With r2SCAN-L, we obtain for neutral H at an interstitial site in hexagonal Ca5Mg (P-6m2) (Mg-rich limit, 24-atom supercell) (remark: doubtful: it includes the strain energy of another functional's geometry) a defect formation energy of -0.96 eV.
Calculations on neutral Hf on the Ir site in cubic HfIrMoZr (F-43m) (pure-element reservoirs, 32-atom supercell) with r2SCAN+SOC (remark: doubtful: it includes the strain energy of another functional's geometry) yield a defect formation energy of 2.27 eV.
With HSE06, we obtain for the neutral Zr vacancy (14-fold site) in orthorhombic NZnZr3 (Cmcm) (pure-element reservoirs, 30-atom supercell) (remark: doubtful: it includes the strain energy of another functional's geometry) a defect formation energy of 3.86 eV.
With PET-OMat-S (machine-learned potential), we obtain for a neutral N vacancy in ScTiSnN (P63mc) (32-atom cell, from the pure elements) a defect formation energy of 4.35 eV.